With r²SCAN, we obtain for TiMo2SiC4 [P3m1] (P3m1 chemical order, 40% hetero-pairs) a volume of 12 Å³/atom. Calculations on Mo6CoIr [Pm-3] ((111)-plane biaxial strain: -0.75%) with PET-OMat-S (machine-learned potential) yield an energy relative to the unstrained cell of 1.769 meV/atom and a mean in-plane stress, positive in tension of -2.555 GPa. With GGA-PBEsol, we obtain for MgPbZr2S6 [Pmm2] ((100)-plane biaxial strain: -1%) (remark: doubtful: the cells may differ in a second way, such as a distortion that only some of them made, so their differences needn't come from the stated change) a lattice constant a of 4.369 Å, a density of 3.754 g/cm³, a mean distance to the nearest neighbour of 2.422 Å, a shortest distance from Zr to its first shell of neighbours of 2.316 Å, a longest distance from Zr to its first shell of neighbours of 2.655 Å and a strain normal to the (100) plane of 0.993 %. With GGA-PBE, we obtain for Ir2Cu3Al3 [P-6m2] (at 4 GPa) a density of states within about 0.2 eV of the Fermi level of 0.407 states/eV per atom. With PBEsol0, we obtain for CuGaW2O8 [P2] a computed smallest direct gap of 2.134 eV. Calculations on Mn2SbPb [P-6m2] ((0001)-plane biaxial strain: -1%) with GGA-PBE yield a strain normal to the (0001) plane of 0.885 %. Calculations on Ge3C [P3m1] with GFN1-xTB (tight binding) yield a volume of 18 Å³/atom. With PET-OMat-S (machine-learned potential), we obtain for MgCo4S6 [R-3] an elastic constant C44 of 56.94 GPa, a Poisson's ratio (Hill average) of 0.286, a longitudinal speed of sound in a polycrystal of 6.316 km/s, a transverse speed of sound in a polycrystal of 3.457 km/s and an elastic Debye temperature of 474.7 K. With GGA-PBE, we obtain for orthorhombic perovskite SrHfO3 [Pnma] an energy relative to the I4/mcm structure of -5.93 meV/atom. With bond-order (force field), we obtain for Cd3SeTe2 [C222] (-3% biaxial strain in the (100) plane) (remark: doubtful: it relaxed to a cell whose proportions differ from the given one's by over 8%) a volume of 28 Å³/atom. Calculations on TaNbC [P3m1] with PET-OMAD-S (machine-learned potential) yield a formation energy of -0.6 eV/atom. With LDA, we obtain for Ga2B2N3As [Pmm2] (at 1 GPa) a hole mass (harmonic mean over directions) of 1.170 m_e.